{"compound": "rocksalt NbN", "system": "external pressure of 12 GPa", "method": "rVV10", "DOS within ~0.2 eV of EF [states/eV per atom]": 0.455, "average vF [10⁵ m/s]": 8.433}
{"compound": "ordered In₀.₅Ga₀.₅S₀.₅Se₀.₅", "space_group": "Pm, #6", "system": "uniaxially strained by -0.75% along [100]", "method": "PBE+D3(BJ)", "lattice parameter a [Å]": 6.560, "b-axis lattice constant [Å]": 3.827, "c lattice constant [Å]": 16.07, "mass density [g/cc]": 4.865, "⟨dNN⟩ [Å]": 2.483, "min. Se–1NN distance [Å]": 2.481}
{"compound": "CdIn₂GeO₆", "space_group": "P-6m2, #187", "system": "external pressure of 15 GPa", "method": "MACE-MPA-0 (machine-learned potential)", "V/N [Å³/atom]": 12}
{"compound": "Nb₂S₅", "space_group": "Pbam, #55", "method": "DFT (LDA)", "remark": "doubtful: it includes the strain energy of another functional's geometry", "formation energy from the elements [eV/atom]": -0.7}
{"compound": "Au₂Pb", "space_group": "Fd-3m, #227", "method": "PET-MAD-S 1.6 (machine-learned potential)", "modulus of rigidity (Hill average) [GPa]": 12.24, "VRH Young's modulus [GPa]": 35.09, "stiffness matrix element C11 [GPa]": 99.20, "stiffness matrix element C12 [GPa]": 82.28, "stiffness matrix element C44 [GPa]": 15.68, "Poisson's ratio (Hill)": 0.433}
{"compound": "HfZrTi2O8", "space_group": "P2", "method": "DFT-PBEsol", "hole conductivity effective mass (directional harmonic mean) [m0]": 1.593}
{"compound": "BaO", "space_group": "P4/nmm, #129", "method": "MACE-MPA-0+D3(BJ) (machine-learned potential)", "V/N [Å³/atom]": 22}
{"compound": "MnPtAl₄", "space_group": "I4/mmm, #139", "method": "optB88-vdW", "DOS within ~0.2 eV of EF [states/eV per atom]": 0.398}